First-principles data

PBEsol predicts that a sheet of ZrMo2Se4Te2 (remark: doubtful) has a work function φ of 4.85 eV.

r2SCAN predicts that Cl substituting for Se in a sheet of TaSe2 (1 in 24) has a work function φ of 5.47 eV.

r2SCAN-L gives a (100) slab of TaRh (Pmma) (slab thickness = 20.4 Å) a work function φ of 4.37 eV.

PBEsol gives the (001) surface of TaVSi (Pnma) (11.8 Å film) a work function φ of 4.50 eV.

PBEsol predicts that a (110) slab of CsCl-type ScAu (slab thickness = 19.0 Å) has a work function φ of 3.71 eV.

r2SCAN gives a (100) slab of Au8ZnAl2 (P-1) (slab thickness = 9.0 Å) (remark: doubtful: the cells may differ in a second way, such as a distortion that only some of them made, so their differences needn't come from the stated change) a work function φ of 4.64 eV.

MVS predicts that the (110) surface of Zr4CN3 (P4/mmm) (4.6 Å film) has a work function φ of 2.18 eV.

HSE12s predicts that a (110) slab of Fe5CoNi4 (P4/mmm) (slab thickness = 7.0 Å) (remark: doubtful: the run may have ended in a false, metastable or unconverged electronic or spin state) has a work function φ of 4.14 eV.